1. (100) surface of silicon, initially bare with p(2×2) buckled dimers, after addition of 13.5 fluorine atoms per square nanometer, one impact of a neutral 25 eV He atom, incident along the surface normal, aim point 0.1 Å from the topmost Si, trajectory 1.30 Å from one F (0.8 Å above the top) and 1.50 Å from another F (0.6 Å above the top), T = 0 K: RPBE molecular dynamics (remark: not checked against measurements; the pseudopotentials make the closest collision's repulsion too low; one trajectory, not a mean) largest depth attained by He along the inward normal from the uppermost host atom (negative above it) -0.77 Å, largest energy transferred to a single slab atom 6.93 eV